DFT results

A (111)-oriented surface of Ba3YMg4 (space group P4/mmm, tetragonal) was studied in r2SCAN, where its E_vac − E_F equals 2.6 eV.
When the (100) surface of Sn (I41/amd) is measured, the work function is 4.4 eV ((100) face). A (100)-oriented surface of beta-Sn (space group I4_1/amd, tetragonal) was studied in r2SCAN+rVV10, where its E_vac − E_F equals 4.2 eV.